Simulation summary

Q: What does r2SCAN+rVV10 give for monoclinic (P21/c) HfO2 with Gd on 12.5% of the cation sites and F on 6.25% of the anion sites (stress-free, one quasi-random Hf28Gd4O60F4 cell) (remark: not checked against measurements)?
A: The pseudocubic lattice parameter, shortest axis is 5.165 angstrom, the length of the middle pseudocubic axis is 5.217 angstrom and the longest pseudocubic lattice constant is 5.317 angstrom.

Task: estimate the r2SCAN result for Ga-doped antipolar orthorhombic Pbca Hf0.5Zr0.5O2 with 12.5% Ga on the cation sites and 3.12% charge-compensating O vacancies on the O sites (Hf14Zr14Ga4O62 SQS supercell, one configuration, matched to the polar phase's (001) plane at 0% biaxial strain, own lowest-energy orientation) (remark: not checked against measurements).
Answer: pseudocubic lattice parameter, shortest axis 5.027 angstrom, length of the middle pseudocubic axis 5.037 angstrom and longest pseudocubic lattice constant 5.272 angstrom